Simulation summary

## C15 Bi₂K, structure optimized with r2SCAN
PBEsol + Boltzmann transport with a constant mean free path results
remark: not checked against measurements; without dispersion, so weakly bound layers or chains may lie too far apart
transverse orbital magnetoresistance Δρ/ρ at Bλ = 100 T nm (averaged over three axes): 3.3 %
transverse orbital magnetoresistance Δρ/ρ at Bλ = 1000 T nm (averaged over three axes): 80 %
three-axis-averaged longitudinal orbital magnetoresistance at Bλ = 100 T·nm: 2.2 %
three-axis-averaged longitudinal orbital magnetoresistance at Bλ = 1000 T·nm: 45 %

## Ga₃Ni₂ (No. 164), structure optimized with r2SCAN
PBEsol + Boltzmann transport with a constant mean free path results
remark: not checked against measurements
transverse orbital magnetoresistance Δρ/ρ at Bλ = 100 T nm (averaged over three axes): 0.79 %
transverse orbital magnetoresistance Δρ/ρ at Bλ = 1000 T nm (averaged over three axes): 26 %
three-axis-averaged longitudinal orbital magnetoresistance at Bλ = 100 T·nm: 0.36 %
three-axis-averaged longitudinal orbital magnetoresistance at Bλ = 1000 T·nm: 7.8 %

## Ni3Bi2S2 (C2/m), r2SCAN structure, axes c < b < a
PBEsol + Boltzmann transport with a constant mean free path results
remark: not checked against measurements
transverse orbital magnetoresistance Δρ/ρ at Bλ = 100 T nm (averaged over three axes): 1.6 %
transverse orbital magnetoresistance Δρ/ρ at Bλ = 1000 T nm (averaged over three axes): 45 %
three-axis-averaged longitudinal orbital magnetoresistance at Bλ = 100 T·nm: 0.94 %
three-axis-averaged longitudinal orbital magnetoresistance at Bλ = 1000 T·nm: 19 %

## SrGe2 (P-3m1), r2SCAN structure
r²SCAN + Boltzmann transport with a constant mean free path results
remark: not checked against measurements
transverse orbital magnetoresistance Δρ/ρ at Bλ = 100 T nm (averaged over three axes): 3.3 %
transverse orbital magnetoresistance Δρ/ρ at Bλ = 1000 T nm (averaged over three axes): 160 %
three-axis-averaged longitudinal orbital magnetoresistance at Bλ = 100 T·nm: 1.5 %
three-axis-averaged longitudinal orbital magnetoresistance at Bλ = 1000 T·nm: 39 %

## C15 HfW₂, structure optimized with r2SCAN
r²SCAN + spin-orbit coupling + Boltzmann transport with a constant mean free path results
remark: not checked against measurements
transverse orbital magnetoresistance Δρ/ρ at Bλ = 100 T nm (averaged over three axes): 0.66 %
transverse orbital magnetoresistance Δρ/ρ at Bλ = 1000 T nm (averaged over three axes): 27 %
three-axis-averaged longitudinal orbital magnetoresistance at Bλ = 100 T·nm: 0.098 %
three-axis-averaged longitudinal orbital magnetoresistance at Bλ = 1000 T·nm: 3.5 %

## RuAl2 (I4/mmm), r2SCAN structure
r²SCAN + Boltzmann transport with a constant mean free path results
remark: not checked against measurements; its Fermi surface is small, so slight doping could change this greatly; it has a gap, or nearly one, in some functional, so may be no metal
transverse orbital magnetoresistance Δρ/ρ at Bλ = 100 T nm (averaged over three axes): 4.0 %
transverse orbital magnetoresistance Δρ/ρ at Bλ = 1000 T nm (averaged over three axes): 280 %
three-axis-averaged longitudinal orbital magnetoresistance at Bλ = 100 T·nm: 0.24 %
three-axis-averaged longitudinal orbital magnetoresistance at Bλ = 1000 T·nm: 3.9 %

## As₆Mg₄Rh₇ (No. 229), structure optimized with r2SCAN
LAK + Boltzmann transport with a constant mean free path results
remark: not checked against measurements
transverse orbital magnetoresistance Δρ/ρ at Bλ = 100 T nm (averaged over three axes): 2.5 %
transverse orbital magnetoresistance Δρ/ρ at Bλ = 1000 T nm (averaged over three axes): 48 %
three-axis-averaged longitudinal orbital magnetoresistance at Bλ = 100 T·nm: 1.0 %
three-axis-averaged longitudinal orbital magnetoresistance at Bλ = 1000 T·nm: 19 %

## CuCo2S4 (Fd-3m), r2SCAN structure
r²SCAN + Boltzmann transport with a constant mean free path results
remark: not checked against measurements
transverse orbital magnetoresistance Δρ/ρ at Bλ = 100 T nm (averaged over three axes): 0.59 %
transverse orbital magnetoresistance Δρ/ρ at Bλ = 1000 T nm (averaged over three axes): 17 %
three-axis-averaged longitudinal orbital magnetoresistance at Bλ = 100 T·nm: 0.32 %
three-axis-averaged longitudinal orbital magnetoresistance at Bλ = 1000 T·nm: 6.4 %

## LaPdSb2 (P4/nmm), r2SCAN structure
r²SCAN + Boltzmann transport with a constant mean free path results
remark: not checked against measurements; without dispersion, so weakly bound layers or chains may lie too far apart
transverse orbital magnetoresistance Δρ/ρ at Bλ = 100 T nm (averaged over three axes): 3.5 %
transverse orbital magnetoresistance Δρ/ρ at Bλ = 1000 T nm (averaged over three axes): 81 %
three-axis-averaged longitudinal orbital magnetoresistance at Bλ = 100 T·nm: 1.6 %
three-axis-averaged longitudinal orbital magnetoresistance at Bλ = 1000 T·nm: 22 %

## TaOsTe4 (Pmn21), r2SCAN structure, axes a < b < c
LAK + Boltzmann transport with a constant mean free path results
remark: not checked against measurements; without dispersion, so weakly bound layers or chains may lie too far apart
transverse orbital magnetoresistance Δρ/ρ at Bλ = 100 T nm (averaged over three axes): 2.4 %
transverse orbital magnetoresistance Δρ/ρ at Bλ = 1000 T nm (averaged over three axes): 100 %
three-axis-averaged longitudinal orbital magnetoresistance at Bλ = 100 T·nm: 0.72 %
three-axis-averaged longitudinal orbital magnetoresistance at Bλ = 1000 T·nm: 13 %

## SrIn3 (P63/mmc), r2SCAN structure
LAK + Boltzmann transport with a constant mean free path results
remark: not checked against measurements
transverse orbital magnetoresistance Δρ/ρ at Bλ = 100 T nm (averaged over three axes): 3.3 %
transverse orbital magnetoresistance Δρ/ρ at Bλ = 1000 T nm (averaged over three axes): 78 %
three-axis-averaged longitudinal orbital magnetoresistance at Bλ = 100 T·nm: 1.3 %
three-axis-averaged longitudinal orbital magnetoresistance at Bλ = 1000 T·nm: 23 %

## Ga₃PdSr (No. 63), r2SCAN-optimized geometry with lattice parameters c < a < b
HSE06 + Boltzmann transport with a constant mean free path results
remark: not checked against measurements
transverse orbital magnetoresistance Δρ/ρ at Bλ = 100 T nm (averaged over three axes): 2.7 %
transverse orbital magnetoresistance Δρ/ρ at Bλ = 1000 T nm (averaged over three axes): 50 %
three-axis-averaged longitudinal orbital magnetoresistance at Bλ = 100 T·nm: 1.4 %
three-axis-averaged longitudinal orbital magnetoresistance at Bλ = 1000 T·nm: 22 %

## PPt₅Sn (No. 123), structure optimized with r2SCAN
LAK + Boltzmann transport with a constant mean free path results
remark: not checked against measurements; the lattice has imaginary phonons at 295 K in one or more functionals
transverse orbital magnetoresistance Δρ/ρ at Bλ = 100 T nm (averaged over three axes): 0.72 %
transverse orbital magnetoresistance Δρ/ρ at Bλ = 1000 T nm (averaged over three axes): 29 %
three-axis-averaged longitudinal orbital magnetoresistance at Bλ = 100 T·nm: 0.34 %
three-axis-averaged longitudinal orbital magnetoresistance at Bλ = 1000 T·nm: 13 %

## Ga₂Ni₃Y (No. 191), structure optimized with r2SCAN
PBEsol + Boltzmann transport with a constant mean free path results
remark: not checked against measurements
transverse orbital magnetoresistance Δρ/ρ at Bλ = 100 T nm (averaged over three axes): 3.5 %
transverse orbital magnetoresistance Δρ/ρ at Bλ = 1000 T nm (averaged over three axes): 89 %
three-axis-averaged longitudinal orbital magnetoresistance at Bλ = 100 T·nm: 1.9 %
three-axis-averaged longitudinal orbital magnetoresistance at Bλ = 1000 T·nm: 34 %

## Rh₃S₂Tl₂ (No. 166), structure optimized with r2SCAN
HSE06 + Boltzmann transport with a constant mean free path results
remark: not checked against measurements
transverse orbital magnetoresistance Δρ/ρ at Bλ = 100 T nm (averaged over three axes): 0.42 %
transverse orbital magnetoresistance Δρ/ρ at Bλ = 1000 T nm (averaged over three axes): 16 %
three-axis-averaged longitudinal orbital magnetoresistance at Bλ = 100 T·nm: 0.40 %
three-axis-averaged longitudinal orbital magnetoresistance at Bλ = 1000 T·nm: 13 %

## YRh4B4 (P42/nmc), r2SCAN structure
r²SCAN + Boltzmann transport with a constant mean free path results
remark: not checked against measurements
transverse orbital magnetoresistance Δρ/ρ at Bλ = 100 T nm (averaged over three axes): 2.0 %
transverse orbital magnetoresistance Δρ/ρ at Bλ = 1000 T nm (averaged over three axes): 40 %
three-axis-averaged longitudinal orbital magnetoresistance at Bλ = 100 T·nm: 1.1 %
three-axis-averaged longitudinal orbital magnetoresistance at Bλ = 1000 T·nm: 18 %

## Hg₇K₂ (No. 164), structure optimized with r2SCAN
r²SCAN + Boltzmann transport with a constant mean free path results
remark: not checked against measurements
transverse orbital magnetoresistance Δρ/ρ at Bλ = 100 T nm (averaged over three axes): 3.0 %
transverse orbital magnetoresistance Δρ/ρ at Bλ = 1000 T nm (averaged over three axes): 67 %
three-axis-averaged longitudinal orbital magnetoresistance at Bλ = 100 T·nm: 1.3 %
three-axis-averaged longitudinal orbital magnetoresistance at Bλ = 1000 T·nm: 21 %

## LiRuSn₄ (No. 140), structure optimized with r2SCAN
r²SCAN + Boltzmann transport with a constant mean free path results
remark: not checked against measurements
transverse orbital magnetoresistance Δρ/ρ at Bλ = 100 T nm (averaged over three axes): 2.5 %
transverse orbital magnetoresistance Δρ/ρ at Bλ = 1000 T nm (averaged over three axes): 63 %
three-axis-averaged longitudinal orbital magnetoresistance at Bλ = 100 T·nm: 0.99 %
three-axis-averaged longitudinal orbital magnetoresistance at Bλ = 1000 T·nm: 21 %

## Heusler Cu₂GaSc, structure optimized with r2SCAN
LAK + Boltzmann transport with a constant mean free path results
remark: not checked against measurements
transverse orbital magnetoresistance Δρ/ρ at Bλ = 100 T nm (averaged over three axes): 0.75 %
transverse orbital magnetoresistance Δρ/ρ at Bλ = 1000 T nm (averaged over three axes): 42 %
three-axis-averaged longitudinal orbital magnetoresistance at Bλ = 100 T·nm: 0.24 %
three-axis-averaged longitudinal orbital magnetoresistance at Bλ = 1000 T·nm: 4.4 %

## tetragonal Ge₂Mo, structure optimized with r2SCAN
PBEsol + Boltzmann transport with a constant mean free path results
remark: not checked against measurements
transverse orbital magnetoresistance Δρ/ρ at Bλ = 100 T nm (averaged over three axes): 1.2 %
transverse orbital magnetoresistance Δρ/ρ at Bλ = 1000 T nm (averaged over three axes): 40 %
three-axis-averaged longitudinal orbital magnetoresistance at Bλ = 100 T·nm: 0.41 %
three-axis-averaged longitudinal orbital magnetoresistance at Bλ = 1000 T·nm: 5.5 %

## AsBaCu (No. 194), structure optimized with r2SCAN
r²SCAN + Boltzmann transport with a constant mean free path results
remark: not checked against measurements; without dispersion, so weakly bound layers or chains may lie too far apart; its Fermi surface is small, so slight doping could change this greatly; it has a gap, or nearly one, in some functional, so may be no metal
transverse orbital magnetoresistance Δρ/ρ at Bλ = 100 T nm (averaged over three axes): 2.9 %
transverse orbital magnetoresistance Δρ/ρ at Bλ = 1000 T nm (averaged over three axes): 200 %
three-axis-averaged longitudinal orbital magnetoresistance at Bλ = 100 T·nm: 0.091 %
three-axis-averaged longitudinal orbital magnetoresistance at Bλ = 1000 T·nm: 1.7 %

## GaLiMg₂ (No. 225), structure optimized with r2SCAN
r²SCAN + spin-orbit coupling + Boltzmann transport with a constant mean free path results
remark: not checked against measurements
transverse orbital magnetoresistance Δρ/ρ at Bλ = 100 T nm (averaged over three axes): 2.4 %
transverse orbital magnetoresistance Δρ/ρ at Bλ = 1000 T nm (averaged over three axes): 80 %
three-axis-averaged longitudinal orbital magnetoresistance at Bλ = 100 T·nm: 1.3 %
three-axis-averaged longitudinal orbital magnetoresistance at Bλ = 1000 T·nm: 31 %

## Cu₄Si₄Y₃ (No. 71), structure optimized with r2SCAN, axes chosen so that c > b > a
r²SCAN + spin-orbit coupling + Boltzmann transport with a constant mean free path results
remark: not checked against measurements
transverse orbital magnetoresistance Δρ/ρ at Bλ = 100 T nm (averaged over three axes): 1.3 %
transverse orbital magnetoresistance Δρ/ρ at Bλ = 1000 T nm (averaged over three axes): 36 %
three-axis-averaged longitudinal orbital magnetoresistance at Bλ = 100 T·nm: 0.47 %
three-axis-averaged longitudinal orbital magnetoresistance at Bλ = 1000 T·nm: 9.6 %

## Bi₃In₅ (No. 140), structure optimized with r2SCAN
r²SCAN + spin-orbit coupling + Boltzmann transport with a constant mean free path results
remark: not checked against measurements; without dispersion, so weakly bound layers or chains may lie too far apart
transverse orbital magnetoresistance Δρ/ρ at Bλ = 100 T nm (averaged over three axes): 5.1 %
transverse orbital magnetoresistance Δρ/ρ at Bλ = 1000 T nm (averaged over three axes): 110 %
three-axis-averaged longitudinal orbital magnetoresistance at Bλ = 100 T·nm: 2.7 %
three-axis-averaged longitudinal orbital magnetoresistance at Bλ = 1000 T·nm: 36 %